Simulation summary

HfPb2S4 (Pbam) by r2SCAN+SOC -> spin splitting of the valence band 0.00 meV, k-linear spin-splitting coefficient of the valence band 0.00 eV Å, spin splitting of the conduction band 0.00 meV, SOC-induced spin-splitting parameter α (conduction band) 0.00 eV Å
BiLaNa2Se4 (P2/m) by r2SCAN+SOC -> spin splitting of the valence band 0.00 meV, k-linear spin-splitting coefficient of the valence band 0.00 eV Å, spin splitting of the conduction band 0.00 meV, SOC-induced spin-splitting parameter α (conduction band) 0.00 eV Å
KLiO3Ti (Cmcm) by r2SCAN+SOC -> spin splitting of the valence band 0.00 meV, k-linear spin-splitting coefficient of the valence band 0.00 eV Å, spin splitting of the conduction band 0.00 meV, SOC-induced spin-splitting parameter α (conduction band) 0.00 eV Å
C7H5CuN4S (P21/c) by r2SCAN+SOC -> spin splitting of the valence band 0.00 meV, k-linear spin-splitting coefficient of the valence band 0.00 eV Å, spin splitting of the conduction band 0.00 meV, SOC-induced spin-splitting parameter α (conduction band) 0.00 eV Å
Au4CsKP2 (I-4m2) by r2SCAN+SOC -> spin splitting of the valence band 0.00 meV, spin splitting of the conduction band 0.00 meV, SOC-induced spin-splitting parameter α (conduction band) 0.29 eV Å
NaCuCl4 (P21/c) by r2SCAN+SOC -> spin splitting of the valence band 0.00 meV, k-linear spin-splitting coefficient of the valence band 0.00 eV Å, spin splitting of the conduction band 0.00 meV, SOC-induced spin-splitting parameter α (conduction band) 0.00 eV Å
Ba2Cu2SeSF2 (P4mm) by r2SCAN+SOC -> spin splitting of the valence band 0.00 meV, spin splitting of the conduction band 0.00 meV
AcTc2O8Br (C2/m) by r2SCAN+SOC -> spin splitting of the valence band 0.00 meV, k-linear spin-splitting coefficient of the valence band 0.00 eV Å, spin splitting of the conduction band 0.00 meV, SOC-induced spin-splitting parameter α (conduction band) 0.00 eV Å
Br6PbSbTl (P-31c) by r2SCAN+SOC -> spin splitting of the valence band 0.00 meV, k-linear spin-splitting coefficient of the valence band 0.00 eV Å, spin splitting of the conduction band 0.00 meV, SOC-induced spin-splitting parameter α (conduction band) 0.00 eV Å
Cs2Cu2Se4Ti (P42/mcm) by r2SCAN+SOC -> spin splitting of the valence band 0.00 meV, k-linear spin-splitting coefficient of the valence band 0.00 eV Å, spin splitting of the conduction band 0.00 meV, SOC-induced spin-splitting parameter α (conduction band) 0.00 eV Å
GeCPH6Cl3 (P1) by r2SCAN+SOC -> spin splitting of the valence band 6 meV, k-linear spin-splitting coefficient of the valence band 0.14 eV Å, spin splitting of the conduction band 86 meV
IrLaSi (P4/nmm) by r2SCAN+SOC -> spin splitting of the valence band 0.00 meV, k-linear spin-splitting coefficient of the valence band 0.00 eV Å, spin splitting of the conduction band 0.00 meV, SOC-induced spin-splitting parameter α (conduction band) 0.00 eV Å
AuH4NSe4W (I-4) by r2SCAN+SOC -> spin splitting of the valence band 23 meV, spin splitting of the conduction band 15 meV, SOC-induced spin-splitting parameter α (conduction band) 0.17 eV Å
C18F16 (P-1) by r2SCAN+SOC -> spin splitting of the valence band 0.00 meV, k-linear spin-splitting coefficient of the valence band 0.00 eV Å, spin splitting of the conduction band 0.00 meV, SOC-induced spin-splitting parameter α (conduction band) 0.00 eV Å
Br2FRbSn (P21/m) by r2SCAN+SOC -> spin splitting of the valence band 0.00 meV, k-linear spin-splitting coefficient of the valence band 0.00 eV Å, spin splitting of the conduction band 0.00 meV, SOC-induced spin-splitting parameter α (conduction band) 0.00 eV Å
LiSnSbS4 (Imma) by r2SCAN+SOC -> spin splitting of the valence band 0.00 meV, k-linear spin-splitting coefficient of the valence band 0.00 eV Å, spin splitting of the conduction band 0.00 meV, SOC-induced spin-splitting parameter α (conduction band) 0.00 eV Å
CaCdF6Na2 (P21/c) by r2SCAN+SOC -> spin splitting of the valence band 0.00 meV, k-linear spin-splitting coefficient of the valence band 0.00 eV Å, spin splitting of the conduction band 0.00 meV, SOC-induced spin-splitting parameter α (conduction band) 0.00 eV Å
BaClF2Li (Cmcm) by r2SCAN+SOC -> spin splitting of the valence band 0.00 meV, k-linear spin-splitting coefficient of the valence band 0.00 eV Å, spin splitting of the conduction band 0.00 meV, SOC-induced spin-splitting parameter α (conduction band) 0.00 eV Å
CoHfLiSn (F-43m) by r2SCAN+SOC -> spin splitting of the valence band 13 meV, k-linear spin-splitting coefficient of the valence band 0.13 eV Å, spin splitting of the conduction band 0.00 meV, SOC-induced spin-splitting parameter α (conduction band) 0.06 eV Å
LaP6Si2 (Cmc21) by r2SCAN+SOC -> spin splitting of the valence band 2 meV, spin splitting of the conduction band 15 meV
Cl6K2LaRb (R3) by r2SCAN+SOC -> spin splitting of the valence band 18 meV, spin splitting of the conduction band 4 meV
Ca2Bi10O17 (P1) by r2SCAN+SOC -> spin splitting of the valence band 11 meV, k-linear spin-splitting coefficient of the valence band 0.13 eV Å, spin splitting of the conduction band 120 meV, SOC-induced spin-splitting parameter α (conduction band) 0.56 eV Å
YAuO3 (Pbcm) by r2SCAN+SOC -> spin splitting of the valence band 0.00 meV, k-linear spin-splitting coefficient of the valence band 0.00 eV Å, spin splitting of the conduction band 0.00 meV, SOC-induced spin-splitting parameter α (conduction band) 0.00 eV Å
Ag2Cs2HfS4 (C222) by r2SCAN+SOC -> spin splitting of the valence band 10 meV, spin splitting of the conduction band 0.00 meV, SOC-induced spin-splitting parameter α (conduction band) 0.11 eV Å